DFT results

Compound	System	Theory	Remark	Result
gaseous CFBr2I⁺	doublet, cation of: dibromofluoroiodomethane	ωB97X-D3(BJ)	-	distance between the carbon and fluorine atoms 1.313 Å; center-to-ligand d_min(C–Br) 1.872 Å; center-to-ligand d_max(C–Br) 1.942 Å; distance between the carbon and iodine atoms 2.158 Å; ∠Br–C–Br 115 °; θ_min(Br–C–F) 111 °
the reaction SiH4* → SiH3* + H* on Si-terminated hexagonal MoSi2(10-11)	-	harmonic transition-state theory on optB88-vdW//rev-vdW-DF2	the same calculation in rev-vdW-DF2 missed its lab check on barriers; the saddle is mainly another motion than the bond's breaking	log10 of the forward rate constant in s⁻¹ at 200 °C 8.6; log10 of the forward rate constant in s⁻¹ at 300 °C 9.1; log10 of the forward rate constant in s⁻¹ at 400 °C 9.5; log10 of the backward rate constant in site⁻¹ s⁻¹ at 300 °C and unit coverages 3.7; log10 of the reactive sticking coefficient at 300 °C -2.1
Sn_2 on bare β-Mo2N-type tetragonal W2N(001)	most stable of the structures adsorbed flat	PBEsol	the surface is metastable, as it has a lower form	minimum intra-cluster Sn-Sn bond length 3.11 Å; minimum distance to surface N atoms 2.32 Å; total Bader charge of the cluster 0.09 e; cluster net spin magnetic moment from Hirshfeld analysis 0.0 Bohr magnetons; adhesion energy of the cluster to the support, without cluster relaxation energy (positive = attractive) 6.39 eV
ligand dissociation Ru(CH2C(CH)CH2)(CO)3* → Ru(CO)3* + CH2C(CH)CH2* on the (0001) facet of Ru	-	harmonic transition-state theory on rev-vdW-DF2	this method missed its lab check on barriers; only an estimate, as no saddle converged	log10 of the backward rate constant in site⁻¹ s⁻¹ at 300 °C and unit coverages 8.4
adsorbate-free (111) surface of CoSi2 with Si/Co/Si as its top three atomic layers	surface Si atom (bonded to 3 Co and 3 Si, and to O of the adsorbate; 0.1 Å above the adsorbate-free surface's top heavy atom; one of 2 alike) beside intact adsorbed O2, surface coverage 0.91 nm⁻²	RPBE ΔSCF on r2SCAN+rVV10 geometries	its lab check passed, but had no case like this; at best metastable, as a reacted form is lower; a bond of the surface opens	BE(Si 2p3/2) relative to the Fermi edge with single-line experimental calibration 99.44 eV; ΔE_B(Si 2p3/2) relative to the substrate line -0.06 eV
amorphous In-Ga-Zn oxide (In:Ga:Zn = 2:1:2)	O atom (bonded to 2 In and 1 Zn at 1.96 to 2.11 Å), defect-free, quenched sample 4	r²SCAN	such values missed their lab check; a learned potential made the glass; the sign means little, as η is near 1	nuclear quadrupole coupling constant C_Q of ¹⁷O 4.29 MHz; quadrupole asymmetry parameter η 1
amorphous Si3N4 with NH2 and NH surface densities of 4.3 and 4.3 nm⁻², respectively	O atom (in C2H4O; bonded to C, and to Si of the surface) of reacted MeCHO (inserted into a surface Si-N bond), surface coverage 0.86 nm⁻²	PBEsol ΔSCF on r2SCAN+rVV10 geometries	its lab check passed, but had no case like this; one small patch, and a learned potential made the glass; the surface is metastable, as it has a lower form; other products may be lower	oxygen 1s ionisation energy referred to the adsorbate-free surface's vacuum level after calibration against a single measured line 535.44 eV
surface step Al(C2H5)* + H* → Al* + C2H6* on the Al/Ir-terminated IrAl(110) surface	-	RPBE//rev-vdW-DF2	-	activation energy relative to the separately adsorbed reactants 1.97 eV
the gas-phase reaction Al(CH3CH(CH2)CH3)2(iPr-amd) → AlH(CH3CH(CH2)CH3)(iPr-amd) + CH3C(CH2)CH3	iPr-amd: N,N'-diisopropylacetamidinate	RPBE//PBE0-D3(BJ)	the same calculation in ωB97M-V missed its lab check on main-group barriers	activation enthalpy ΔH‡ at 298 K, one step 174.7 kJ/mol
hydroxylated (101) face of α-cristobalite (SiO2) bearing 4.9 Q³ silanols per nm²	etch step (*O)3Zr(OH) + HCl(g) → (*O)3ZrCl + H2O(g) (HCl replacing OH; Zr in place of the reacting Si atom), periodic slab with a lateral area of 1.63 nm²	r2SCAN+rVV10	the saddle covers only a later part of the step; the saddle may be that of another motion; charges from the smooth valence density	partial charge (Bader) on the reacting zirconium at the transition state 2.59 e; partial charge (Bader) on the reacting oxygen at the transition state -1.34 e; partial charge (Bader) on the reacting chlorine at the transition state -0.68 e; partial charge (Bader) on the reacting hydrogen at the transition state 0.68 e
pair of neutral I and Os atoms in vacuum	lowest-lying electronic state obtained	scalar-relativistic r2SCAN	-	energy of the next electron configuration found above the lowest at 1.5 Å separation 0.35 eV; energy of the next electron configuration found above the lowest at 1.6 Å separation 0.17 eV; energy of the next electron configuration found above the lowest at 1.8 Å separation 0.52 eV; energy of the next electron configuration found above the lowest at 2 Å separation 0.59 eV; energy of the next electron configuration found above the lowest at 2.2 Å separation 0.40 eV; energy of the next electron configuration found above the lowest at 2.4 Å separation 0.20 eV
the aqueous reaction HCl + Ge(OH)3(OGeH3) → GeH3(OH) + GeCl(OH)3	undissociated molecules at 1 mol/L in pure water, no explicit solvent	r2SCAN-D4/SMD//B3LYP-D4	checked against only a few measurements	G(products) − G(reactants) at 25 °C -29.8 kJ/mol
aqueous conversion of [Hf(C2H5NO2)(OH)4(H2O)] (distorted octahedral, singlet, ligand bound by 1 carboxyl O, protonated at amine N) to [Hf(C2H4NO2)(OH)3(H2O)] (octahedral, singlet, ligand bound by 1 amine N and 1 carboxyl O)	balanced by liquid water; ligand, in any protonation state: glycinate	LC-ωPBE-D3(BJ)/SMD//B3LYP-D4 with no outer waters	not checked against measurements	ΔG°(25 °C) -21.9 kJ/mol
Co(0001) (clean surface)	tetrakis(dimethylamido)hafnium adsorbed on a full inhibitor layer of aniline (bound by aniline → C6H6N* + ½ H2; 2.0 per nm²), lateral cell area: 1.47 nm²	r2SCAN+rVV10	the inhibitors move aside, over an unknown barrier	d_min(N_molecule–H_inhibitor) 2.16 Å; z(Hf, precursor) − z(top heavy atom, undisturbed layer) 3.4 Å; net Bader charge of the adsorbed molecule 0.00 e
amorphous In-Ga-Zn oxide (In:Ga:Zn = 2:2:1)	Ga atom (bonded to 4 O; 2.72 Å from the defect) at interstitial H (charge -1; as a hydroxyl; nearest metals In at 2.6 Å, Ga at 2.7 Å, In at 2.8 Å, In at 2.9 Å and In at 2.9 Å)	r²SCAN	not checked against measurements; a learned potential made the glass; the structure isn't a minimum in HSE06; metals trap two of the electrons, and in HSE06 such forms are almost never as stable as charge +1; includes a lasting rearrangement of the glass; without the cell's charged background, about 0.2 eV higher per unit of positive charge; with the core hole its sign may differ	Ga 1s XPS binding energy shift (initial-state approximation) referenced to the mean of all Ga sites in the defect-free film -0.11 eV; initial-state chemical shift of the Ga 1s XPS binding energy from the same atom's defect-free value 0.01 eV
an N dangling bond (backed by two Si and one Al) near the interface of Si3N4 on the polar faces of Al0.25Ga0.75N	1.2 Å into the amorphous Si3N4 from interface 1, the metal face, (0001), of Al0.25Ga0.75N against Si3N4, total charge 0, reaction: N-H + H′2 → N-H′ + HH′	r2SCAN+rVV10	one path at one site in one model; an end point may not be fully relaxed; the path dips below its end; not checked against measurements	energy of the reaction end point, taking the isolated charge-neutral passivated site plus H2(g) as zero 1.11 eV